crystal	space group	case	theory	result
SbAsSSeI2	#4	2 + 2 superlattice	optB88-vdW	CBM effective mass 0.29 m₀
MgHgTe2	P3m1	-	DFT (PBE)	hole effective mass (harmonic mean over directions) 0.153 m₀
SnIn3PdCuAu2	#6	2 + 2 superlattice	DFT (PBE)	crystallographic density Dx 10.37 g cm⁻³; mean NN distance 2.760 Å; cell length a 8.643 Å; b-axis lattice constant 3.661 Å; lattice parameter c 10.39 Å; angle between the a and c axes of the conventional cell 90.17 °
cubic lanthanum gallate	-	-	SevenNet-l3i5 (machine-learned potential)	formation enthalpy -2.62 eV atom⁻¹